Crystal & Space group & Theory & Result \\
\hline
tetragonal Hf-Co-Cu compound Hf2CoCu & P4/mmm & r2SCAN meta-GGA & net magnetization 0.080 T; spin polarisation P(E_F) -4 % \\
orthorhombic LiNpSb2O8 & Cmmm & r2SCAN shifted to the HSE06 gap & direct absorption edge (α = 1 μm⁻¹) 3.45 eV; theoretical absorption edge offset above E_g 0.59 eV; direct absorption edge (α = 10 μm⁻¹) 5.26 eV; α_dir(589 nm) 0.00 per μm; ideal solar cell efficiency for a 0.5 μm thick absorber with direct absorption only 1.3 % \\
orthorhombic C5H5Br2N3 & Pbcn & r2SCAN+rVV10 & shortest H–N bond length 1.01 Å; shortest C–H bond length 1.08 Å; shortest C–N bond length 1.34 Å; shortest C–C bond length 1.38 Å; shortest C–Br bond length 1.90 Å \\
tetragonal Pb12Ta9O20F29 & I4/m & r2SCAN shifted to the HSE06 gap & direct absorption edge (α = 1 μm⁻¹) 4.79 eV; theoretical absorption edge offset above E_g 0.73 eV; direct absorption edge (α = 10 μm⁻¹) 5.13 eV; α_dir(589 nm) 0.00 per μm; ideal solar cell efficiency for a 0.5 μm thick absorber with direct absorption only 0.0 % \\
hexagonal Ti-Ni-Zn compound Ti3Ni2Zn3 & P-62m & r2SCAN meta-GGA & shortest Ti–Ni bond length 2.49 Å; shortest Ni–Zn bond length 2.60 Å \\
K2Sc2ZrSe6 & C2/m & r2SCAN + SOC & spin splitting of the valence band 0.00 meV; coefficient α of the SOC-induced valence-band spin splitting 0.00 eV Å; spin splitting of the conduction band 0.00 meV; spin-splitting parameter α of the conduction band 0.00 eV Å \\
orthorhombic Mg3SeS2 & Immm & r2SCAN meta-GGA & bulk modulus K 74 GPa \\
HfCuGa & P63mc & r2SCAN meta-GGA & width of the hyperbolic frequency range 0.01 eV; mean imaginary part of the interband dielectric function from 800 to 2500 nm 23 \\